crystal; system; functional; shortest Al-Rh distance [Å]; shortest Al-Al distance [Å]; Bader charge of the Al solute [e]; expansion normal to the boundary, relative to the clean one [Å]
Al impurity at the fcc Rh Σ9 (114)[11̄0] symmetric tilt GB; on Rh sites, solute coverage 3.26 atoms/nm²; r2SCAN; 2.46; 2.69; 2.09; -0.03